Simulation summary

r²SCAN gives O-deficient site (V_O) with 2 F added, close to the a-SiO2/a-InGaZnO4 interface (in the amorphous InGaZnO4, 0.8 Å away from interface 1) (remark: one site in one model; a lower structure may be missing; includes a wider rearrangement of the stack; not checked against measurements) a total binding energy with respect to 2 isolated F atoms (positive = stable), with the charge state held at +2 of 6.90 eV and a total energy gain from adding 2 free F atoms, with the Fermi level at the top of the valence band of amorphous InGaZnO4 of 6.90 eV.
HSE06 gives O-deficient site (V_O) with 2 F added, close to the a-Al2O3/a-InGaZn4O7 interface (in the amorphous Al2O3, 0.4 Å away from interface 2) (remark: one site in one model; a nearby site is lower; a lower state of another sort isn't counted; includes a wider rearrangement of the stack; an unsure charge correction; a lower structure may be missing; not checked against measurements) a total energy gain from adding 2 free F atoms, with the Fermi level at the top of the valence band of amorphous InGaZn4O7 of 4.33 eV, an energy required to remove 2 F as free atoms, with EF at the mid-gap of amorphous InGaZn4O7 of 6.81 eV and a total binding energy with respect to 2 isolated F atoms (positive = stable), Fermi level at the a-InGaZn4O7 conduction band edge of 9.28 eV.
r²SCAN predicts that an O vacancy with added 2 F near the interface of amorphous HfO2 on amorphous InGa3Zn2O8 (6.3 Å into the amorphous InGa3Zn2O8 from interface 1) (remark: one site in one model; a nearby site is lower; a lower state of another sort isn't counted; a lower structure may be missing; not checked against measurements) has a total energy gain from adding 2 free F atoms, with the Fermi level at the top of the valence band of amorphous InGa3Zn2O8 of 6.72 eV and an energy required to remove 2 F as free atoms, with EF at the mid-gap of amorphous InGa3Zn2O8 of 8.43 eV.